First-principles data

crystal; space group; case; method; remark; result
P21/c HfO₂ with 12.5% of the cations replaced by Al, charge-balanced by O vacancies at 3.12% site concentration; -; +2% biaxial strain relative to the polar phase's (111) plane, lowest-energy orientation for this phase, one Hf₂₈Al₄O₆₂ SQS cell; GGA-PBEsol; "not checked against measurements; the monoclinic phase is strongly distorted"; "mean static permittivity (at fixed strain) 24.3; static permittivity normal to the film (at fixed strain, with its long axis at about 55° to the film's normal, its twofold axis at about 55° to the film's normal and the normal within its acute angle) 19.3; mean optical permittivity 4.68; lowest principal static permittivity (at fixed strain) 17.0; middle principal static permittivity (at fixed strain) 22.7; highest principal static permittivity (at fixed strain) 33.2"
monoclinic hafnium oxide; P2₁/c, no. 14; interstitial carbon, total magnetic moment 1 μB for q = +1 and 0 μB for q = 0; DD-r²SCAN; "the host also self-traps holes; such values missed their lab check"; emission width at 0 K (hole capture at charge 0) 0.63 eV
gas-phase reaction Ga(dmamp) → Ga + dmamp; -; dmamp: 1-dimethylamino-2-methyl-2-propoxo; PBE0-D3(BJ); -; "Ga-O distance to the leaving ligand in the reactant 1.853 Å; Ga-N distance to the leaving ligand in the reactant 2.421 Å; total Wiberg-Mayer bond order to the leaving ligand 1.15; Bader charge on the leaving ligand in the reactant -0.65 e; electronic dissociation energy to unrelaxed fragments 453 kJ/mol"
amorphous SiO2 with 4.1 OH per nm²; -; "reaction Hthd → thd* + H* (by O-H scission, opening one of the surface's Si-O bonds; Hthd = 2,2,6,6-tetramethyl-3,5-heptanedione (enol)), 1.45 nm² cell"; ωB97M-V//r²SCAN+rVV10; "not checked against measurements; one patch of a glass that a learned potential made; the slab has a lower form"; reaction energy (from the separated reactants to the adsorbed products, with the surface annealed) -0.75 eV
hydroxylated monoclinic ZrO2(-111), with 4.5 bridging OH per nm²; -; "bis(ethylcyclopentadienyl)ruthenium adsorbed on a full inhibitor layer of 3-hexyne (bound by hexyne + H* → C6H11*; 3.0 per nm²), 1.33 nm² cell"; r²SCAN+rVV10; -; "shortest distance from the molecule's C to an inhibitor's H 2.56 Å; height of the precursor's Ru above the undisturbed layer's top heavy atom 3.4 Å; net Bader charge of the adsorbed molecule 0.01 e"
wurtzite-structure Al₀.₆₇Sc₀.₃₃N with 18.8% cation-site occupancy by titanium and 6.25% charge-compensating metal-site vacancies; -; zero stress, one Al₂₀Sc₁₆Ti₉N₄₈ special quasirandom structure (SQS); r²SCAN+rVV10; -; "mean Born effective charge of Al (perpendicular to c) 2.78 e; mean Born effective charge of Al (along c) 3.12 e; mean Born effective charge of Sc (perpendicular to c) 3.13 e; mean Born effective charge of Sc (along c) 3.78 e; mean Born effective charge of Ti (perpendicular to c) 4.01 e; mean Born effective charge of Ti (along c) 4.62 e"
wurtzite Al0.83Sc0.17N with Lu on 16.7% of the cation sites; -; stress-free, one quasi-random Al32Sc8Lu8N48 cell; GGA-PBEsol; -; longitudinal sound speed along c at open circuit 7.21 km/s
reaction W(CH3C(CH2)(CH3)N)((CH3)3CN)* → W((CH3)3CN)* + CH3C(CH2)(CH3)N* on Si-terminated tetragonal WSi2(112); -; -; rev-vdW-DF2; "this method missed its lab check; the saddle has no imaginary mode on a rigid slab"; activation barrier from the adsorbed reactant 1.70 eV
cleavage of chlorine from surface-bound RuCl₄, with RuCl₃ and Cl both staying adsorbed, on RuAl(100) terminated by aluminum; -; -; rev-vdW-DF2; this method missed its lab check; "activation barrier from the adsorbed reactant 0.53 eV; energy of the transition state relative to the gas-phase reactant -6.31 eV"
bare amorphous InGaZnO4; -; O atom (bonded to C, and to Zn of the surface) of intact adsorbed CoCp(CO)2, coverage 0.86 per nm²; PBEsol ΔSCF on r²SCAN+rVV10 geometries; "not checked against measurements; one small patch, and a learned potential made the glass; a bond of the surface opens"; core-level O 1s binding-energy shift (relative to O bonded to C in gaseous CoCp(CO)2) -1.76 eV
amorphous In-Ga mixed oxide with a molar In-to-Ga ratio of 2:1; -; "O atom (bonded to 2 In and 1 Ga; to 3 In and 1 Ga without the defect; 1.66 Å from the defect) at an O vacancy (charge +2; the missing O was bonded to 2 In and 1 Ga; nearest metals Ga at 1.8 Å, In at 2.5 Å, In at 2.6 Å, In at 2.9 Å and In at 3.4 Å)"; LAK on r²SCAN geometries; "such values missed their lab check; a learned potential made the glass; includes a lasting rearrangement of the glass; the sign means little, as η is near 1"; quadrupole coupling C_Q of ¹⁷O -3.94 MHz
SiH₃SiH₂ adsorbate on Si-terminated TaSi₂(101̄2) bearing 9.2 Cl atoms nm⁻²; -; periodic surface cell of 1.53 square nanometres; optB88-vdW//rev-vdW-DF2; "the same calculation in rev-vdW-DF2 missed its lab check on clean surfaces; the surface itself rearranges; the layer rearranges into a higher form than its reference, and a lower one may exist; may include a further rebuilding of the surface; the layer is metastable"; "formation energy (against SiH4(g) and H2(g)) 0.59 eV; change in adsorption energy from the clean surface (positive if weaker) 1.59 eV"
2H-molybdenum disulfide; -; interstitial phosphorus; HSE; "a lower state may be missing; this method missed its lab check"; "transition level above valence band (0/-1) 0.17 eV; transition level below conduction band (0/-1) 1.28 eV"
fluorinated wurtzite ZnO(0001), with 5.6 bridging F per nm², after replacing 2.8 O per nm² by 2 F each; -; reaction O(surface) + 2 HF(g) → 2 F(surface) + H2O(g), 1.08 nm² cell; RPBE//r²SCAN+rVV10; "not checked against measurements; a rebuilt layer, which a real surface needn't reach; the polar slab has an unscreened field"; "mean reaction energy (from zero up to this coverage) -1.29 eV; mean reaction energy (from 1.9 per nm² up to this coverage) -1.27 eV"
HfI₄ on (2×1) Si₀.₅Ge₀.₅(100) with the dimer dangling bonds saturated by hydrogen, one H per dimer atom; -; 0.82 intact molecules per nm²; HSE06-D3//r²SCAN+rVV10; "not checked against measurements; one random arrangement of the alloy"; adsorption energy (negative if bound) -0.96 eV
(3-aminopropyl)triethoxysilane adsorbed on bare TiN(100); -; coverage 0.56 per nm², intact; r²SCAN+rVV10; -; "deformation energy of the surface 0.15 eV; deformation energy of the adsorbate 0.44 eV; interaction energy of the deformed adsorbate and surface -3.04 eV; nonlocal dispersion term of the adsorption energy -1.11 eV"
amorphous Al₂O₃ surface at a coverage of 7.2 OH per nm²; -; "surface Al atom (bonded to 4 O, and to O of the adsorbate; 2.4 Å below the adsorbate-free surface's top heavy atom) beside reacted atomic O (turned into HO2 (with OH from the slab, on Al)), adsorbed at an areal density of 0.90/nm²"; r²SCAN ΔSCF on r²SCAN+rVV10 geometries; "one small patch, and a learned potential made the glass; the surface is metastable, as it has a lower form; its calibration, in a metal, may not carry over; other products may be lower"; core-level Al 2p3/2 binding energy (from the vacuum level of the adsorbate-free surface, calibrated to one measured line) 79.86 eV
H/Ru(0001) (1 ML, fcc hollow); -; "Si atom (in C6H19N2Si, which has no bond to the surface; bonded to 2 N and 2 C) of reacted SiMe2(NMe2)2 (turned into C6H19N2Si (with H from the slab, with no bond to the surface)), adsorbed at an areal density of 0.99/nm²"; r²SCAN on r²SCAN+rVV10 geometries; other products may be lower; Bader charge of Si (ground state) 2.90 e
a-TiO₂ with a surface OH coverage of 4.1 per nm²; -; "reaction O-[C3H9Si]* + Ru(EtCp)2 → O-Ru(EtCp)* + [C3H9Si]EtCp (Ru(EtCp)2 = bis(ethylcyclopentadienyl)ruthenium) at a full inhibitor layer of (dimethylamino)trimethylsilane (bound by SiMe3(NMe2) + H* → SiC3H9* + C2H7N; 3.4 per nm²), less one molecule per cell,, 1.46 nm² periodic slab model"; rev-vdW-DF2//r²SCAN+rVV10; "not checked against measurements; one patch of a glass that a learned potential made"; "transition-state energy (relative to the separated reactants) 3.26 eV; activation barrier (from the adsorbed state) 4.15 eV; reaction energy (from the separated reactants to the adsorbed products) 2.28 eV; reaction energy (from the separated reactants to the separated products) 2.68 eV"
gas-phase dissociative ionization e⁻ + GaF3(PMe3) → GaF3⁺ + PMe3 + 2 e⁻; -; -; r²SCAN-D4//ωB97X-D3(BJ); not checked against measurements; thermochemical threshold energy at 0 K 15.25 eV
(Be, Hf)-codoped w-AlN with Be on 8.33% and Hf on 8.33% of cation sites; -; zero stress, one Al₄₀Be₄Hf₄N₄₈ special quasirandom structure (SQS); GGA-PBEsol; -; longitudinal sound speed along c at open circuit 8.87 km/s
Al at the Σ11 (113)[11̄0] STGB in fcc Cu; -; dopant on Cu site, 1.18 dopant atoms/nm²; r²SCAN; -; "shortest Al-Cu distance 2.54 Å; Bader charge of the Al solute 1.62 e; expansion normal to the boundary, relative to the clean one 0.03 Å"
zirconium nitride; Fm3̄m, no. 225; freestanding 0.65 nm thick membrane with (110) surface orientation, made, 4 atomic layers thick, [11̄0] transport direction, T = 300 K; PBEsol on rescaled r²SCAN geometries; "not checked against measurements; functionals differ widely on its moments"; "ballistic conductance per width (Fermi level shifted by -0.2 eV) 6.54 G₀/nm; ballistic conductance per width (Fermi level shifted by -0.1 eV) 6.43 G₀/nm; ballistic conductance per width (Fermi level shifted by +0.1 eV) 7.28 G₀/nm; ballistic conductance per width (Fermi level shifted by +0.2 eV) 9.40 G₀/nm"
near-interface Si dangling bond (back bonds: 2 Si, 1 O) in a HfO₂/SiO₂/Si(001) stack; -; 0.5 Å into the Si from interface 4, the lower (001) face of Si against SiO2, total charge 0, reaction: Si-H + HCl → Si-Cl + H2; r²SCAN + harmonic transition-state theory; "one path at one site in one model; only H's modes are counted, with one too many at the saddle; no tunnelling; not checked against measurements"; "kinetic isotope effect on the forward rate, hydrogen over deuterium (at 125 °C) 1.0; kinetic isotope effect on the forward rate, hydrogen over deuterium (at 400 °C) 0.9; kinetic isotope effect on the reverse rate, hydrogen over deuterium (at 125 °C) 1.1; kinetic isotope effect on the reverse rate, hydrogen over deuterium (at 400 °C) 1.0"
gas-phase dissociative electron attachment e⁻ + YCl2(NHMe) → YCl2⁻ + NHMe; -; -; r²SCAN-D4//ωB97X-D3(BJ); not checked against measurements; thermochemical threshold energy at 0 K 2.65 eV
Si(100)-(2×1) surface with two Cl per dimer (one on each atom) versus an amorphous SiO₂ surface with 4.1 OH sites per nm²; -; initial uptake of (tert-butyl)phosphine with no inhibitor, p_precursor = 10 Pa; transition-state theory on optB88-vdW//r²SCAN+rVV10 (no better than guessing on published processes); "r2SCAN+rVV10 missed its lab check on sticking probabilities; first steps on ideal surfaces, not a film's selectivity; one patch of a glass that a learned potential made; the limits are for a further step that takes 1 s or no time; the slab has a lower form; this approach missed its lab check on selectivity; uptake on Cl-terminated Si is rough; uptake on SiO2 may be too low"; "lower limit of log10 of the uptake rate on Cl-terminated Si over that on SiO2 (400 °C) 5.9; lower limit of log10 of the uptake rate on Cl-terminated Si over that on SiO2 (500 °C) 5.1; upper limit of log10 of the uptake rate on Cl-terminated Si over that on SiO2 (400 °C) 7.2; upper limit of log10 of the uptake rate on Cl-terminated Si over that on SiO2 (500 °C) 6.2"
4H-SiC (P63mc) doped with 3.8×10²⁰ cm⁻³ N (0.781% of the C sublattice); -; periodically repeated neutral dopants, h site coordinated by 4 Si, r2SCAN lattice constants of the pristine host, site symmetry 3m, no SOC; TASK on r²SCAN geometries; "not checked against measurements; another form is close in energy, and other methods may prefer it"; Fermi level above the conduction band edge (undoped host with as many electrons in jellium) 0.246 eV
Ga + Pb system (two neutral atoms in free space); -; lowest-energy state found, with respect to the isolated atoms; scalar-relativistic r²SCAN; not checked against measurements; "interaction energy (0.8 Å apart) 554.6 eV; interaction energy (0.9 Å apart) 342.8 eV; interaction energy (1 Å apart) 213.8 eV"
gaseous FeOF2; -; name: difluorooxoiron; PBE0-D3(BJ)//ωB97X-D3(BJ); not checked against measurements; "vertical ionization energy 11.77 eV; vertical electron affinity 3.00 eV; anion vertical detachment energy 3.98 eV"
pristine Mo(110); -; "reaction Mo(C6H6)2 → C12H11Mo* + H* (by C-H scission) at a full inhibitor layer of (dimethylamino)trimethylsilane (bound by SiMe3(NMe2) → SiC5H14N* + ½ H2; 2.0 per nm²), 1.54 nm² periodic slab model"; r²SCAN+rVV10; "an unconfirmed saddle; the inhibitors move aside, over an unknown barrier"; "Bader charge of the reacting Mo atom at the transition state 0.26 e; Bader charge of the reacting C atom at the transition state -0.38 e; Bader charge of the reacting H atom at the transition state -0.14 e"
fragmentation of surface-bound Al(CH₃CH(CH₂)CH₃)3Br into Al(CH₃CH(CH₂)CH₃)2Br and CH₃CH(CH₂)CH₃ adsorbates on the (111) face of Al₃Sc with a mixed aluminum–scandium top layer; -; -; harmonic transition-state theory on r²SCAN+rVV10//rev-vdW-DF2; the same calculation in rev-vdW-DF2 missed its lab check on barriers; "log10 of the forward rate constant in s⁻¹ (200 °C) 6.1; log10 of the forward rate constant in s⁻¹ (300 °C) 7.2; log10 of the forward rate constant in s⁻¹ (400 °C) 8.0; log10 of the backward rate constant in s⁻¹ (300 °C, per site at unit coverages) 1.4"
SiBrN(CH₃)₂/Mo₃Si(110) (Si-terminated); -; -; r²SCAN+rVV10//rev-vdW-DF2; the same calculation in rev-vdW-DF2 missed its lab check; formation energy (against CH4(g), NH3(g), SiH4(g), HBr(g) and H2(g)) -0.71 eV